Calculations on Ga-site Li (Li(Ga)) in ZnInGaO4 (R3m) with DD-RSH-CAM (remark: the carriers may be the host's own; a charge may not be stable) yield a most positive stable charge state of 2 e.

Calculations on a free-standing (110) slab of tetragonal (P42/nmc) HfO2 with 2 cation layers (indexed on a 3.6 × 3.6 × 5.2 Å cell, in-plane lattice relaxed, with areas as cut, bare, held to its symmetry) with LDA on r2SCAN+rVV10 geometries (remark: not checked against measurements; the film left that phase as it relaxed, and what it became depends on the search) yield a surface excess energy per unit area relative to the parent crystal, averaged over both sides of 2.286 J/m², a ΔE_tot w.r.t. the bulk P21/c phase of 1969.4 meV per cation and an absolute vacuum-level difference between the two surfaces of 0.00 eV.

With optB88-vdW//rev-vdW-DF2, we obtain for dissociation of adsorbed C2H2 into CHC* and H* on Al-terminated Al3Ti(110) (remark: the same calculation in rev-vdW-DF2 missed its lab check) an activation barrier relative to the adsorbed reactant of 1.05 eV and an apparent activation energy relative to the gas-phase reactant of -1.17 eV.

With r2SCAN with HSE06 band edges, we obtain for Zn-site Au (Au(Zn)) in inverse spinel Zn2SnO4 (P4122) (on the 4c site with 4 O neighbours at a mean 1.99 Å, in the growth that favours it most, with chemical potentials relative to the elements of 0 eV for Au and -2.18 eV for Zn) (remark: not checked against measurements) a formation energy in the +2 charge state with the Fermi level at the valence band maximum of 1.06 eV, a formation energy in the +1 charge state with the Fermi level at the valence band maximum of 1.80 eV, a formation energy in the 0 charge state with the Fermi level at the valence band maximum of 2.95 eV, a formation energy in the -1 charge state with the Fermi level at the valence band maximum of 5.10 eV and a defect formation enthalpy with the Fermi energy at midgap of 2.95 eV.

Calculations on Si-doped antipolar orthorhombic Pbca ZrO2 with 6.25% of the cation sites occupied by Si (clamped to the polar phase's (001) plane at -1% biaxial strain, in its own lowest orientation, one quasi-random Zr30Si2O64 cell) with DFT (PBEsol) (remark: not checked against measurements) yield an energy relative to the polar orthorhombic Pca2_1 film of 15.3 meV per formula unit.

With rev-vdW-DF2//r2SCAN+rVV10, we obtain for the reaction Br(g) → Br(surface) on Ge(100)-p(2×2) + 4.7 Br/nm², adsorbed on the bare buckled-dimer surface (1.28 nm² cell) (remark: r2SCAN+rVV10 missed its lab check on metals) a coverage-averaged reaction energy, 0 → this coverage of -2.95 eV.

With PBEsol on HSE06 geometries, we obtain for interstitial C in monoclinic ZrO2 (P21/c) (charge +3, spin 1/2, about C1 symmetry, nucleus: O with 4 Zr at 2.12 to 2.27 Å, 3.02 Å from the atom with the most spin) (remark: this charge is never the stable one) a ¹⁷O isotropic hyperfine coupling constant of -4.77 MHz, a uniaxial hyperfine constant b of the oxygen-17 nucleus (A∥ = a + 2b) of -3.24 MHz, a ¹⁷O quadrupole coupling constant of -0.79 MHz and a net spin within the atom's Voronoi cell of 0.023 electrons.

With optB88-vdW//PBE0-D3(BJ), we obtain for the gas-phase reaction BHI2 → BI2 + H (remark: not checked against measurements) a ΔHr(T = 298 K) of 411.8 kJ mol⁻¹.

With r2SCAN molecular dynamics, we obtain for one impact of a neutral 25 eV Ar atom on amorphous SiO2 with 1.4 free OH per nm² (incident along the normal, aimed at a point 0.1 Å from the middle of the widest gap between the top atoms, on a line that passes 0.78 Å from O 3.4 Å below the top and 1.48 Å from Si 3.7 Å below the top, slab at 0 K, depths below the host's highest atom, negative above it) (remark: the total energy wasn't well conserved; one trajectory, not a mean; a learned potential made the glass) a potential energy change at 34.4 fs of 8.53 eV, a potential energy change at 47.3 fs of 14.58 eV, a potential energy change at 137.3 fs of 13.40 eV, a potential energy change at 183.8 fs of 9.62 eV, a potential energy change at 213.8 fs of 8.61 eV and a potential energy change at 258.8 fs of 8.80 eV.

Calculations on slip by 1/2[1-10] on the (111) plane in Al (Fm-3m) with PBEsol on r2SCAN geometries (remark: not checked against measurements) yield an unstable stacking-fault energy, also relaxed sideways of 169 mJ/m².

Calculations on polar orthorhombic (Pca21) HfO2 with Sr on 3.12% of the cation sites and compensating vacancies on 1.56% of the O sites ((001) film at -2% biaxial strain, one quasi-random Hf31SrO63 cell, uniform polarization reversal through the tetragonal structure) with HSE06 on r2SCAN+rVV10 geometries (remark: the tetragonal structure is distorted) yield a calculated band gap (at the transition state) of 5.82 eV.

With r2SCAN-D4//ωB97X-D3(BJ), we obtain for the reactant complex of the gas-phase reaction Al(CH3CH(CH3)O)(CH3)2 + cyclo[NHSiH2NHSiH2] → Al(NHSiH2NHSiH2CH3)(CH3CH(CH3)O)(CH3) (singlet; second reactant: a molecular model of a silazane ring of two Si; surface modeled: silicon nitride) (remark: not checked against measurements; a structure keeps a stray imaginary mode) an enthalpy relative to the separated reactants at 298 K of -93.2 kJ mol⁻¹.